Calculated properties

a-SiO2 with a surface OH coverage of 4.1 per nm², reaction C6H4N3* + H2O → benzotriazole + OH* at a full inhibitor layer of benzotriazole (bound by benzotriazole + OH* → C6H4N3* + H2O; 2.1 per nm²), in-plane cell area 1.45 nm², pressure of the gas 10 Pa
functional: transition-state theory on rev-vdW-DF2//r²SCAN+rVV10
remark: r2SCAN+rVV10 missed its lab check on layers' densities and losses; a higher saddle may lie on the way; one patch of a glass that a learned potential made; the slab has a lower form
Arrhenius activation energy of the reaction from the adsorbed state (250 °C): 0.58 eV
log10 of the rate constant of the reaction from the adsorbed state in s⁻¹ (250 °C): 7.1
log10 of the reverse rate constant in s⁻¹ (250 °C): 3.1
log10 of the reaction probability per collision (250 °C): -4.3